At the r²SCAN level, Cu4 Ga3 [R3̄, no. 148] shows a volume-specific absorption cross-section σ_abs/V of a small sphere in H₂O (400–700 nm) of 10 μm²/μm³ and a volume-specific absorption cross-section σ_abs/V of a small sphere in H₂O (700–1350 nm) of 2.7 μm²/μm³.
According to r²SCAN, SrBiO3 [R-3c] has a volume-specific absorption cross-section σ_abs/V of a small sphere in H₂O (400–700 nm) of 5.0 μm²/μm³ and a volume-specific absorption cross-section σ_abs/V of a small sphere in H₂O (700–1350 nm) of 30 μm²/μm³.
According to r²SCAN, P1 Pt5 Zn1 [P4/mmm, no. 123] has a volume-specific absorption cross-section σ_abs/V of a small sphere in H₂O (400–700 nm) of 11 μm²/μm³ and a volume-specific absorption cross-section σ_abs/V of a small sphere in H₂O (700–1350 nm) of 3.2 μm²/μm³.
According to r²SCAN, Au6 Sn1 Sr2 Zn1 [C2/m, no. 12] has a volume-specific absorption cross-section σ_abs/V of a small sphere in H₂O (400–700 nm) of 25 μm²/μm³ and a volume-specific absorption cross-section σ_abs/V of a small sphere in H₂O (700–1350 nm) of 4.1 μm²/μm³.